Q: What does DFT-r2SCAN give for Si1 Sn2 Ti5 (space group I4/mcm)?
A: The energy liberated on incorporation of H2 is 1.28 eV per molecule and the first-step H2 uptake by mass is 0.40 %.

Task: estimate the DFT-r2SCAN result for Sb2 Si1 Ti5 (space group Pnma) (remark: the crystal is unstable).
Answer: energy liberated on incorporation of H2 1.22 eV per molecule